First-principles data

crystal, system, theory, Wiberg bond index (WBI) for the Ti-O bond to the departing group, IAO charge on the central Ti atom [e], leaving O atom charge (IAO) [e]
second transition state in the aqueous cleavage of the Ti-O bond of TiF3-OSi(OH)3 (a cluster model of a silicate of Ti) by HF with H3O⁺, "3 further explicit waters, etchant at 1 mol/L, its parts already together, a path on which the metal first binds the new group; at this point: H transfer", ωB97M-V/SMD//B3LYP-D4, 0.42, 1.67, -0.93